First-principles data

LDA run on tetragonal MgVSn (#129), at 4 gigapascals finished: mean density of states in a window of roughly ±0.2 eV centred on EF = 0.565 states/eV per atom
GGA-PBEsol run on Cd2NF (I41/amd) finished: mean density of states in a window of roughly ±0.2 eV centred on EF = 0.099 states/eV per atom
GGA-PBEsol run on tetragonal MoGaAs (#129) finished: mean density of states in a window of roughly ±0.2 eV centred on EF = 0.169 states/eV per atom, GH = 114.9 GPa, E_VRH = 282.2 GPa, stiffness matrix element C11 = 299.1 GPa, stiffness matrix element C12 = 118.4 GPa, stiffness matrix element C13 = 88.29 GPa
SCAN run on orthorhombic ordered YFe2Si1.5Ge0.5 (#38), biaxially strained by -1.2% in the (001) plane finished: mean density of states in a window of roughly ±0.2 eV centred on EF = 0.888 states/eV per atom